DFT (r2SCAN) run on c-In2O3, gallium replacing indium neighboring zinc replacing indium (remark: the host may rearrange around Ga_In–Zn_In(+1); the host may rearrange around Zn_In(+1)) finished: pair binding energy ((Ga_In-Zn_In)^{1+} from Ga_In^{0} + Zn_In^{1+}, positive = bound) = 0.06 eV
hybrid DFT (HSE06) run on ferroelectric orthorhombic HfO2, aluminum replacing hafnium neighboring aluminum replacing hafnium (remark: the host may rearrange around Al_Hf–Al_Hf(0); the host may rearrange around Al_Hf(+1)) finished: pair binding energy (Fermi level at the host's own trapped hole's level, positive = bound) = 1.07 eV
PBE0 run on beta-Ga2O3, beryllium replacing gallium neighboring carbon replacing oxygen (remark: Be_Ga–C_O(+5) has rearranged away from the named sites; Be_Ga–C_O(+5) may not be converged) finished: pair binding energy ((Be_Ga-C_O)^{5+} from Be_Ga^{1+} + C_O^{4+}, positive = bound) = 4.95 eV
hybrid DFT (HSE06) run on monoclinic ZrO2, silicon replacing zirconium neighboring a missing zirconium atom (remark: Si_Zr–v_Zr(-4) may not be converged; v_Zr can rearrange into a lower defect) finished: pair binding energy (Fermi level in the middle of the gap, positive = bound) = 2.13 eV
hybrid DFT (HSE06) run on ZrHfO4 in Pc, scandium replacing hafnium neighboring yttrium replacing hafnium, alloy in an ordered configuration (remark: the host may rearrange around Sc_Hf–Y_Hf(+2); the host may rearrange around Sc_Hf(+1); the host may rearrange around Y_Hf(+1)) finished: pair binding energy (Fermi level at the host's own trapped hole's level, positive = bound) = 0.63 eV
hybrid DFT (HSE06) run on quartz (SiO2) in P3221, sulfur replacing oxygen neighboring a missing silicon atom (remark: S_O(+2) may not be converged; the host may rearrange around S_O(+2)) finished: pair binding energy (Fermi level at the valence band maximum, positive = bound) = 12.84 eV
DFT (r2SCAN) run on diamond cubic Si in Fd-3m, boron at a substitutional site neighboring nitrogen at a substitutional site finished: pair binding energy ((B_Si-N_Si)^{0} from B_Si^{1-} + N_Si^{1+}, positive = bound) = 0.58 eV, pair binding energy ((B_Si-N_Si)^{1-} from B_Si^{1-} + N_Si^{0}, positive = bound) = 0.09 eV
hybrid DFT (HSE06) run on alpha-Al2O3 in R-3c, missing aluminum atom neighboring a hydrogen interstitial (remark: the host may rearrange around v_Al–H_i(-4); v_Al–H_i(-4) may not be converged; v_Al can rearrange into a lower defect) finished: pair binding energy ((v_Al-H_i)^{4-} from v_Al^{3-} + H_i^{1-}, positive = bound) = -0.74 eV
hybrid DFT (HSE06) run on α-GaN, beryllium replacing gallium neighboring zinc replacing gallium finished: pair binding energy (Fermi level in the middle of the gap, positive = bound) = -0.45 eV, pair binding energy (Fermi level at the conduction band minimum, positive = bound) = -0.45 eV, pair binding energy (neutral defects, positive = bound) = 0.26 eV